Within r2SCAN+rVV10, the Ca$_{4}$Sb$_{2}$O(001) [I4/mmm]/LiC(101) [Immm] interface is found to have a work of separation of 0.436 J/m², a shortest distance across of 2.72 Å and an interface dipole of 0.632 eV.
Within r2SCAN+rVV10, the Ni(100) [Fm$\bar{3}$m]/TiSi(110) [Pnma] interface is found to have a work of separation of 4.39 J/m², a shortest distance across of 2.22 Å and a contact potential of 0.931 eV.
the NbAs$_{2}$(001) [C2/m]/ZrGeTe$_{4}$(010) [Cmc2$_{1}$] interface was studied in r2SCAN+rVV10 (remark: this method failed a lab check: work of separation), where its work of separation equals 1.18 J/m².
the TaSi$_{2}$(10$\bar{1}$0) [P6$_{4}$22]/Bi$_{2}$In$_{4}$S$_{9}$(001) [P2$_{1}$/m] interface was studied in r2SCAN+rVV10 (remark: this method failed a lab check: work of separation), where its work of separation equals 1.81 J/m².
Pm-3m FeRh(100) on P4/mbm Nb3Si2(100) was studied in r2SCAN+rVV10, where its work of separation equals 4.44 J/m², its shortest distance across equals 2.32 Å and its contact potential equals 0.412 eV.
the Be(10$\bar{1}$0) [P6$_{3}$/mmc]/BiInO$_{3}$(100) [Pna2$_{1}$] interface, fit 4 was studied in r2SCAN+rVV10 (remark: this method failed a lab check: work of separation), where its work of separation equals 2.15 J/m².
Within r2SCAN+rVV10, the CeO$_{2}$(111) [Fm$\bar{3}$m]/YOF(0001) [R$\bar{3}$m] interface is found to have a work of separation of 1.45 J/m², a shortest distance across of 2.40 Å and an interface dipole of -0.631 eV.
Within r2SCAN+rVV10, the BiOBr(001) [P4/nmm]/Si(100) [Fd$\bar{3}$m] interface is found to have a work of separation of 0.223 J/m², a shortest distance across of 3.00 Å and an interface dipole of -0.915 eV.
the AgIn$_{5}$Se$_{8}$(001) [P$\bar{4}$2m]/SrZrO$_{3}$(100) [Pm$\bar{3}$m] interface was studied in r2SCAN+rVV10, where its work of separation equals 0.606 J/m², its shortest distance across equals 2.20 Å and its interface dipole equals -0.135 eV.
the V(110) [Im$\bar{3}$m]/WC(11$\bar{2}$0) [P$\bar{6}$m2] interface, fit 4 was studied in r2SCAN+rVV10, where its work of separation equals 5.87 J/m², its shortest distance across equals 2.09 Å and its contact potential equals 0.120 eV.
Within r2SCAN+rVV10, the CaTiO$_{3}$(010) [Pnma]/Ta$_{3}$N$_{5}$(110) [Cmcm] interface is found to have a work of separation of 1.69 J/m², a shortest distance across of 1.93 Å and an interface dipole of -0.188 eV.
the MgSiN$_{2}$(010) [Pna2$_{1}$]/MgPdF$_{6}$(01$\bar{1}$2) [R$\bar{3}$] interface was studied in r2SCAN+rVV10, where its work of separation equals 2.36 J/m², its shortest distance across equals 1.60 Å and its interface dipole equals -1.61 eV.
the V(110) [Im$\bar{3}$m]/Ba$_{2}$OTe(001) [P4/nmm] interface, fit 2 was studied in r2SCAN+rVV10 (remark: this method failed a lab check: work of separation), where its work of separation equals 0.882 J/m².
Within r2SCAN+rVV10, F-43m TiPtSn(110) on P213 FeSi(110) is found to have a work of separation of 4.18 J/m², a shortest distance across of 2.32 Å and an interface dipole of -1.11 eV.
Within r2SCAN+rVV10, the AuZn(110) [Pm$\bar{3}$m]/CdZnTe$_{2}$(100) [P$\bar{4}$m2] [zincblende (110)] interface (remark: this method failed a lab check: work of separation) is found to have a work of separation of 0.946 J/m².
the Ba$_{2}$Nb$_{5}$O$_{9}$(001) [P4/mmm]/MgO(100) [Fm$\bar{3}$m] interface was studied in r2SCAN+rVV10 (remark: this method failed a lab check: work of separation), where its work of separation equals 2.00 J/m².
Within r2SCAN+rVV10, the CoGa(110) [Pm$\bar{3}$m]/NbFeSb(110) [F$\bar{4}$3m] interface (remark: this method failed a lab check: work of separation) is found to have a work of separation of 4.06 J/m².
the NbN(10$\bar{1}$0) [P$\bar{6}$m2]/GeAsSe(001) [Pnna] interface, fit 2 was studied in r2SCAN+rVV10 (remark: this method failed a lab check: work of separation), where its work of separation equals 0.322 J/m².
Within r2SCAN+rVV10, the Nb$_{2}$AlC(0001) [P6$_{3}$/mmc]/TiN(100) [Fm$\bar{3}$m] interface, fit 2 is found to have a work of separation of 2.76 J/m², a shortest distance across of 2.24 Å and a contact potential of 2.02 eV.
the HoTl(100) [Pm$\bar{3}$m]/Co$_{2}$FeAl(100) [Fm$\bar{3}$m] interface was studied in r2SCAN+rVV10, where its work of separation equals 3.80 J/m², its shortest distance across equals 2.44 Å and its contact potential equals -0.768 eV.
the ScPtSb(100) [F$\bar{4}$3m]/AlSb(100) [F$\bar{4}$3m] interface, fit 2 was studied in r2SCAN+rVV10, where its work of separation equals 2.04 J/m², its shortest distance across equals 2.54 Å and its interface dipole equals -0.568 eV.
the NaCl(100) [Fm$\bar{3}$m]/Sr$_{3}$Ti$_{2}$O$_{7}$(001) [I4/mmm] interface, fit 2 was studied in r2SCAN+rVV10, where its work of separation equals 0.311 J/m², its shortest distance across equals 2.35 Å and its interface dipole equals 0.238 eV.
the Hf$_{2}$Te(001) [C2/m]/LaRu$_{2}$(110) [Fd$\bar{3}$m] interface was studied in r2SCAN+rVV10, where its work of separation equals 2.91 J/m², its shortest distance across equals 2.51 Å and its contact potential equals -0.190 eV.
the Fe$_{2}$B(211) [I4/mcm]/CuMnAs(001) [P4/nmm] interface was studied in r2SCAN+rVV10, where its work of separation equals 3.74 J/m², its shortest distance across equals 2.10 Å and its contact potential equals 0.0851 eV.